| formula | symmetry | system | method | result |
|---|---|---|---|---|
| Hf2ZrS6 | - | sheet, biaxial strain ε∥ = +0.75% | HSEsol | electron affinity (EA) 5.0 eV |
| FePtNi2 | Pmm2 | - | SevenNet-0 (machine-learned potential) | cell volume per atom 12 Å³/atom |